First-principles data

Calculations on Sc6Ge2AsSe3 (C2/m) with r2SCAN yield a mean net atomic charge of Sc from Bader analysis of 1.64 e, a mean net atomic charge of Ge from Bader analysis of -1.89 e, a mean net atomic charge of As from Bader analysis of -1.77 e and a mean net atomic charge of Se from Bader analysis of -1.43 e.

Calculations on Ta2ZnAl3 (P63/mmc) with r2SCAN yield a mean net atomic charge of Ta from Bader analysis of 0.25 e and a mean net atomic charge of Zn from Bader analysis of -1.50 e.

Calculations on full-Heusler Li2TlBi with r2SCAN yield a mean net atomic charge of Li from Bader analysis of 0.88 e, a mean net atomic charge of Tl from Bader analysis of -0.31 e and a mean net atomic charge of Bi from Bader analysis of -1.44 e.

With r2SCAN, we obtain for NbNi12Zn3 (P4/mmm) a mean net atomic charge of Nb from Bader analysis of 1.28 e, a mean net atomic charge of Ni from Bader analysis of -0.19 e and a mean net atomic charge of Zn from Bader analysis of 0.31 e.

Calculations on Ti2Co2Ga (P4/mbm) with r2SCAN yield a mean net atomic charge of Ti from Bader analysis of 1.33 e, a mean net atomic charge of Co from Bader analysis of -1.14 e and a mean net atomic charge of Ga from Bader analysis of -0.39 e.

Calculations on Fr3MnO4 (Imm2) with r²SCAN+U+rVV10 yield a mean net atomic charge of Fr from Bader analysis of 0.86 e, a mean net atomic charge of Mn from Bader analysis of 1.94 e and a mean net atomic charge of O from Bader analysis of -1.13 e.

With r2SCAN, we obtain for Mg2Au6ZnAl (P-1) a mean net atomic charge of Mg from Bader analysis of 1.63 e, a mean net atomic charge of Au from Bader analysis of -0.90 e, a mean net atomic charge of Zn from Bader analysis of 0.33 e and a mean net atomic charge of Al from Bader analysis of 1.83 e.

With r²SCAN+rVV10, we obtain for Sr2CaBi2 (Ibam) a mean net atomic charge of Sr from Bader analysis of 1.40 e, a mean net atomic charge of Ca from Bader analysis of 1.31 e and a mean net atomic charge of Bi from Bader analysis of -2.06 e.

With r²SCAN+U, we obtain for CaYV2O6 (Pc) a mean net atomic charge of Ca from Bader analysis of 1.59 e, a mean net atomic charge of Y from Bader analysis of 2.24 e, a mean net atomic charge of V from Bader analysis of 2.07 e and a mean net atomic charge of O from Bader analysis of -1.33 e.

With r2SCAN, we obtain for Nd5Ge3C (P63/mcm) a mean net atomic charge of Nd from Bader analysis of 1.46 e, a mean net atomic charge of Ge from Bader analysis of -1.79 e and a mean net atomic charge of C from Bader analysis of -1.94 e.

Calculations on CsV2O4(IO3)3 (Ima2) with r2SCAN yield a mean net atomic charge of Cs from Bader analysis of 0.93 e, a mean net atomic charge of V from Bader analysis of 2.34 e, a mean net atomic charge of I from Bader analysis of 2.73 e and a mean net atomic charge of O from Bader analysis of -1.06 e.

With r²SCAN+rVV10, we obtain for Rb2BaCdBr6 (P21/c) a mean net atomic charge of Rb from Bader analysis of 0.85 e, a mean net atomic charge of Ba from Bader analysis of 1.55 e, a mean net atomic charge of Cd from Bader analysis of 1.12 e and a mean net atomic charge of Br from Bader analysis of -0.73 e.

Calculations on AgMnTe4 (C2/m) with r²SCAN+rVV10 yield a mean net atomic charge of Ag from Bader analysis of 0.11 e, a mean net atomic charge of Mn from Bader analysis of 0.89 e and a mean net atomic charge of Te from Bader analysis of -0.25 e.

With r2SCAN, we obtain for Y2CoIr4P3 (P-4m2) a mean net atomic charge of Y from Bader analysis of 1.81 e, a mean net atomic charge of Co from Bader analysis of 0.26 e, a mean net atomic charge of Ir from Bader analysis of -0.79 e and a mean net atomic charge of P from Bader analysis of -0.24 e.

Calculations on BaY4Au5 (P4/mmm) with r2SCAN yield a mean net atomic charge of Ba from Bader analysis of 1.15 e, a mean net atomic charge of Y from Bader analysis of 1.74 e and a mean net atomic charge of Au from Bader analysis of -1.62 e.

Calculations on TlLa2InO6 (P21/c) with r2SCAN yield a mean net atomic charge of Tl from Bader analysis of 1.57 e, a mean net atomic charge of La from Bader analysis of 2.16 e, a mean net atomic charge of In from Bader analysis of 1.93 e and a mean net atomic charge of O from Bader analysis of -1.30 e.

With r2SCAN, we obtain for Ba2Zn4AlGe3 (P-4m2) a mean net atomic charge of Ba from Bader analysis of 1.21 e, a mean net atomic charge of Zn from Bader analysis of -0.10 e, a mean net atomic charge of Al from Bader analysis of 0.43 e and a mean net atomic charge of Ge from Bader analysis of -0.81 e.

Calculations on Sr2ZnScO5 (Cmc21) with r2SCAN yield a mean net atomic charge of Sr from Bader analysis of 1.58 e, a mean net atomic charge of Zn from Bader analysis of 1.30 e, a mean net atomic charge of Sc from Bader analysis of 2.06 e and a mean net atomic charge of O from Bader analysis of -1.30 e.

Calculations on Sr2NiPd3Sb4 (P-4m2) with r2SCAN yield a mean net atomic charge of Sr from Bader analysis of 1.43 e, a mean net atomic charge of Ni from Bader analysis of -0.21 e, a mean net atomic charge of Pd from Bader analysis of -0.71 e and a mean net atomic charge of Sb from Bader analysis of -0.13 e.

Calculations on LaIn8 (I4/mmm) with r2SCAN yield a mean net atomic charge of La from Bader analysis of 1.33 e and a mean net atomic charge of In from Bader analysis of -0.17 e.

With r2SCAN, we obtain for HfRuZn4 (F-43m) a mean net atomic charge of Hf from Bader analysis of 1.61 e, a mean net atomic charge of Ru from Bader analysis of -0.86 e and a mean net atomic charge of Zn from Bader analysis of -0.19 e.

Calculations on RbPrCr2O8 (P-3m1) with r2SCAN yield a mean net atomic charge of Rb from Bader analysis of 0.91 e, a mean net atomic charge of Pr from Bader analysis of 2.36 e, a mean net atomic charge of Cr from Bader analysis of 2.21 e and a mean net atomic charge of O from Bader analysis of -0.96 e.

Calculations on MnCmOTe2 (C2/m) with r2SCAN yield a mean net atomic charge of Mn from Bader analysis of 1.06 e, an average QTAIM charge on Cm of 1.92 e, a mean net atomic charge of O from Bader analysis of -1.35 e and a mean net atomic charge of Te from Bader analysis of -0.81 e.

With r²SCAN+rVV10, we obtain for Cs4AsH (C2/c) a mean net atomic charge of Cs from Bader analysis of 0.65 e, a mean net atomic charge of As from Bader analysis of -1.85 e and a mean net atomic charge of H from Bader analysis of -0.75 e.